According to DFT-LDA, GeBiSb₃Te₇ (#156) has a calculated gap between filled and empty levels of 0.083 eV. According to DFT-LDA, the (110) surface of rock-salt ScN (Fm-3m) (6.3 Å film) has an ionization potential of 3.78 eV. At the r2SCAN+D4 level, a nanosheet of 4H-CdI₂ (number of layers: 2) shows an ionization potential of 6.62 eV. At the PET-MAD-S 1.6 (machine-learned potential) level, a neutral N vacancy (next to 6 Ti) in ZrTi4N5 (C2/m) (30-atom cell, from the pure elements) shows a defect formation energy of 2.77 eV. According to GGA-PBEsol, InGaSb₂ (#31) has a lattice constant a of 4.440 Å, a lattice constant b of 7.727 Å, a lattice constant c of 7.322 Å, a density of 5.659 g/cm³, a mean distance to the nearest neighbour of 2.686 Å and a shortest distance between two atoms of 2.637 Å. According to GGA-PBE, the (110) surface of fcc Ir (Fm-3m) (4.1 Å film) has a surface energy of 2.86 J/m². At the EAM (force field) level, a TaW₂(001) slab (#69) (d_slab = 6.8 Å) shows a surface energy of 2.52 J/m². At the vdW-DF level, HfSnS₄ (#12) shows a density of states within about 0.4 eV of the Fermi level of 0.139 states/eV per atom.